Computed values

formula & space group & system & method & remark & formation energy [eV] \\
\hline
ordered Hf₀.₅Ti₁.₅P & I4mm, No. 107 & neutral missing Hf atom (V_{Hf}), 30-atom host supercell, chemical potentials taken from the elemental phases & GGA-PBEsol & - & 3.8 \\
Ga2NAs & Pmc21 & neutral Ga vacancy (site 1 of 2), 32-atom cell, from the pure elements & r²SCAN & - & 2.7 \\
NbWS₂Se₂ & P3m1, No. 156 & neutral interstitial W (Wᵢ), 48-atom host supercell, chemical potentials taken from the elemental phases & r²SCAN & doubtful: it includes the strain energy of another functional's geometry & 5.4 \\
MgGa₆Al & P4/mmm, No. 123 & neutral missing Al atom (V_{Al}), 32-atom host supercell, chemical potentials taken from the elemental phases & PET-OMat-S (machine-learned potential) & - & 0.1 \\
RbZn₄P₃ & R3̄m, No. 166 & neutral missing Zn atom (V_{Zn}) (4-fold site), 32-atom host supercell, chemical potentials taken from the elemental phases & GAM & doubtful: it includes the strain energy of another functional's geometry & 0.9 \\
Zr₅AgSn₃ & P6₃/mcm, No. 193 & neutral missing Zr atom (V_{Zr}) (14-fold site), 36-atom host supercell, chemical potentials taken from the elemental phases & HSE06 & doubtful: it includes the strain energy of another functional's geometry & 2.8 \\
ThRu4P12 & Im-3 & neutral P-on-Ru antisite, 34-atom cell, from the pure elements & r²SCAN & - & 5.1 \\
PtZn3 & Pm-3m & neutral Pt vacancy, 32-atom cell, Zn-rich & vdW-DF2 & - & -0.1 \\